Computed values

With EAM (force field), we obtain for TaAu5 (C2/m, #12) ((001) plane strained biaxially by +1.5%) (remark: doubtful: it relaxed to a cell whose proportions differ from the given one's by over 8%; without LO-TO splitting) a highest phonon wavenumber at q = 0 (without LO–TO splitting) of 124 cm-1.
With r2SCAN+D3(BJ), we obtain for Sn2TaSe4Te2 (P3m1, #156) a lowest Γ-point phonon frequency excluding acoustic modes (imaginary reported as negative) of 15.85 cm-1.
Calculations on Cs3TlF4 (R3m) (+1% biaxial strain in the (0001) plane) with HSE06 (remark: without LO-TO splitting) yield a highest phonon wavenumber at q = 0 (without LO–TO splitting) of 201 cm-1.
With PBEsol, we obtain for gallium arsenate (I-4, #82) a compression modulus of 24 GPa.
With HSE06, we obtain for V5Sn (Cmmm) (remark: doubtful: it includes the strain energy of another functional's geometry) an E_f of -0.12 eV/atom.
Calculations on Sr5TeSe4 (I4/mmm, #139) (at a pressure of 1 GPa) with revTPSS yield an average volume per atom of 31.5 Å³ per atom.
With PBEsol, we obtain for niobium monotelluride (P63/mmc, #194) a lowest Γ-point phonon frequency excluding acoustic modes (imaginary reported as negative) of 129.3 cm-1.
Calculations on Hf2Zr2S3Se5 (P3m1, #156) with r2SCAN+D3(BJ) yield a hole effective mass (harmonic mean over directions) of 0.289 m_e.